Computed values

r2SCAN predicts that an In atom (bonded to 6 O; 2.76 Å from the defect) at interstitial H (charge -1; as a hydroxyl; nearest metals Ga at 2.7 Å, Ga at 2.7 Å, In at 2.8 Å, In at 2.8 Å and Ga at 3.2 Å) in amorphous In-Ga-O with In:Ga = 3:1 (remark: not checked against measurements; a learned potential made the glass; metals trap two of the electrons, and in HSE06 such forms are almost never as stable as charge +1; includes a lasting rearrangement of the glass; without the cell's charged background, about 0.2 eV higher per unit of positive charge; with the core hole its sign may differ) has an In 1s BE shift (initial state only) vs. mean In BE of the defect-free film of 0.12 eV and an In 1s binding energy shift in the initial-state approximation, relative to the same atom without the defect of 0.14 eV.
r2SCAN predicts that an In atom (bonded to 5 O; 2.70 Å from the defect) at interstitial H (charge +1; as a hydroxyl; nearest metals Zn at 2.5 Å, Zn at 2.5 Å, In at 2.7 Å, In at 2.7 Å and In at 2.7 Å) in In-Ga-Zn oxide (amorphous, 1:1:2 metal atomic ratio) (remark: not checked against measurements; a learned potential made the glass; includes a lasting rearrangement of the glass; without the cell's charged background, about 0.2 eV higher per unit of positive charge; with the core hole its sign may differ) has an In 1s BE shift (initial state only) vs. mean In BE of the defect-free film of -0.24 eV and an In 1s binding energy shift in the initial-state approximation, relative to the same atom without the defect of 0.29 eV.
r2SCAN predicts that an In atom (bonded to 6 O; 3.89 Å from the defect) at an O vacancy holding one H (charge +1; as H on metal; the missing O was bonded to 4 In; nearest metals In at 2.2 Å, In at 2.2 Å, In at 2.4 Å, In at 2.6 Å and In at 3.6 Å) in amorphous In-Ga-O with In:Ga = 2:1 (remark: not checked against measurements; a learned potential made the glass; without the cell's charged background, about 0.2 eV higher per unit of positive charge; with the core hole its sign may differ) has an In 1s BE shift (initial state only) vs. mean In BE of the defect-free film of -0.11 eV and an In 1s binding energy shift in the initial-state approximation, relative to the same atom without the defect of 0.10 eV.
r2SCAN predicts that an In atom (bonded to 6 O; 3.05 Å from the defect) at an O vacancy (charge +2; the missing O was bonded to 4 Zn; nearest metals Zn at 1.7 Å, Zn at 2.4 Å, Zn at 2.7 Å, Zn at 2.9 Å and In at 3.1 Å) in amorphous In-Zn oxide (In:Zn = 1:5) (remark: not checked against measurements; a learned potential made the glass; includes a lasting rearrangement of the glass; without the cell's charged background, about 0.2 eV higher per unit of positive charge; with the core hole its sign may differ) has an In 1s BE shift (initial state only) vs. mean In BE of the defect-free film of -0.08 eV and an In 1s binding energy shift in the initial-state approximation, relative to the same atom without the defect of 0.16 eV.
r2SCAN predicts that an In atom (bonded to 5 O; to 6 O without the defect; 2.39 Å from the defect) at an O vacancy (charge 0; the missing O was bonded to 3 In and 1 Zn; nearest metals In at 1.2 Å, In at 2.2 Å, In at 2.4 Å, Zn at 2.6 Å and In at 3.6 Å) in amorphous In-Zn oxide (In:Zn = 2:1) (remark: not checked against measurements; a learned potential made the glass; it may ionize in a larger cell; with the core hole its sign may differ) has an In 1s BE shift (initial state only) vs. mean In BE of the defect-free film of 0.18 eV and an In 1s binding energy shift in the initial-state approximation, relative to the same atom without the defect of 0.35 eV.
r2SCAN predicts that an In atom (neighbours O at 2.12, 2.13, 2.14, 2.18 and 2.22 Å; nearest metal Ga at 3.15 Å; 2.54 Å from the defect) at interstitial H (charge +1; as a hydroxyl; nearest metals In at 2.5 Å, Zn at 2.5 Å, In at 2.6 Å, In at 2.8 Å and In at 3.0 Å) in In-Ga-Zn oxide (amorphous, 4:1:1 metal atomic ratio) (remark: not checked against measurements; a learned potential made the glass; without the cell's charged background, about 0.2 eV higher per unit of positive charge; with the core hole its sign may differ) has an In 1s BE shift (initial state only) vs. mean In BE of the defect-free film of 0.74 eV and an In 1s binding energy shift in the initial-state approximation, relative to the same atom without the defect of 0.49 eV.
r2SCAN gives an In atom (bonded to 5 O; 3.84 Å from the defect) at an O vacancy (charge 0; the missing O was bonded to 2 In, 1 Ga and 1 Zn; nearest metals In at 1.4 Å, Ga at 1.7 Å, In at 2.5 Å, Zn at 2.6 Å and In at 3.5 Å) in In-Ga-Zn oxide (amorphous, 10:1:1 metal atomic ratio) (remark: not checked against measurements; a learned potential made the glass; with the core hole its sign may differ) an In 1s BE shift (initial state only) vs. mean In BE of the defect-free film of -0.05 eV and an In 1s binding energy shift in the initial-state approximation, relative to the same atom without the defect of -0.11 eV.